Calculated properties

When orthorhombic MoRe$_2$B (molybdenum rhenium boride) [No. 63] is calculated with DFT-PBEsol, the phonon contribution to the resistivity at T = 300 K along the best-conducting axis is 26.21 μΩ·cm, the ratio of the resistivity along the least conductive direction to that along the most conductive is 1.55, the ρ$_{ph}$(77 K) from Ziman's resistivity formula is 4.35 μΩ·cm, the temperature coefficient of the phonon-limited resistivity at 300 K is 0.380 % per K, the electron momentum relaxation time at 300 K (Drude model) is 9.3 fs and the DFT-PBEsol intraband plasma frequency is 4.04 eV.
When orthorhombic Zr$_3$Co$_4$Si$_4$ (zirconium cobalt silicide) [No. 71] is calculated with DFT-PBEsol, the phonon contribution to the resistivity at T = 300 K along the best-conducting axis is 26.25 μΩ·cm, the ratio of the resistivity along the least conductive direction to that along the most conductive is 2.31, the ρ$_{ph}$(77 K) from Ziman's resistivity formula is 4.53 μΩ·cm, the temperature coefficient of the phonon-limited resistivity at 300 K is 0.389 % per K, the electron momentum relaxation time at 300 K (Drude model) is 14.4 fs and the DFT-PBEsol intraband plasma frequency is 2.89 eV.
We ran DFT-PBEsol on orthorhombic Sc$_2$Ta$_3$Ge$_4$ (scandium tantalum germanide) [No. 62] and found that its phonon contribution to the resistivity at T = 300 K along the best-conducting axis is 64.39 μΩ·cm, its ratio of the resistivity along the least conductive direction to that along the most conductive is 1.49, its ρ$_{ph}$(77 K) from Ziman's resistivity formula is 10.53 μΩ·cm, its temperature coefficient of the phonon-limited resistivity at 300 K is 0.369 % per K, its electron momentum relaxation time at 300 K (Drude model) is 17.6 fs and its DFT-PBEsol intraband plasma frequency is 1.93 eV.
When NaCaMgZrCo3Si3 [P4/nmm] is calculated with DFT-PBEsol, the phonon contribution to the resistivity at T = 300 K along the best-conducting axis is 27.83 μΩ·cm, the ratio of the resistivity along the least conductive direction to that along the most conductive is 1.68, the ρ$_{ph}$(77 K) from Ziman's resistivity formula is 4.73 μΩ·cm, the temperature coefficient of the phonon-limited resistivity at 300 K is 0.375 % per K, the electron momentum relaxation time at 300 K (Drude model) is 15.0 fs and the DFT-PBEsol intraband plasma frequency is 3.18 eV.